Simulation summary

α-quartz silicon(IV) oxide (space group P3₂21), Zr_Si-Oᵢ, N↑ − N↓ equivalent to 0 μB at q = 0 and 1 μB at q = -1 by HSE06 hybrid DFT (remark: a lower electronic state was found; from an extrapolated curve; such barriers missed their lab check, and real ones can be far lower) => classical electron trapping barrier from configuration-coordinate potential energy curves, defect charge 0 before capture 0.04 eV, nonradiative electron capture barrier in the Marcus approximation, charge state 0 before capture 0.00 eV, Marcus activation energy for hole capture by the defect in charge state -1 0.00 eV
wurtzite aluminium nitride, B_Al-v_N, N↑ − N↓ equivalent to 0 μB at q = +1 and 1 μB at q = 0 by HSE06 hybrid DFT (remark: such barriers missed their lab check, and real ones can be far lower) => classical electron trapping barrier from configuration-coordinate potential energy curves, defect charge +1 before capture 0.03 eV, nonradiative electron capture barrier in the Marcus approximation, charge state +1 before capture 0.00 eV